Computed values

amorphous InGaZnO4 cooled from the melt at 270 K/ps, O atom (neighbours Ga at 1.87 Å (which has 4 O), Ga at 1.88 Å (4 O), In at 2.20 Å (6 O)), defect-free, melt-quenched sample 2
functional: r2SCAN ΔSCF
remark: not checked against measurements; a learned potential made the glass
ΔBE(O 1s) relative to the O mean in the defect-free film: 0.18 eV

SiO2 (amorphous, 4.1 surface OH per nm²), O atom (bonded to C and Hf, and to Si of the surface) of intact adsorbed Hf(OMe)4, at a coverage of 0.69/nm²
functional: HSE06 ΔSCF on r2SCAN+rVV10 geometries
remark: not checked against measurements; one small patch, and a learned potential made the glass; the surface is metastable, as it has a lower form
O 1s binding energy shift relative to O bonded to C and Hf in gas-phase Hf(OMe)4: 1.17 eV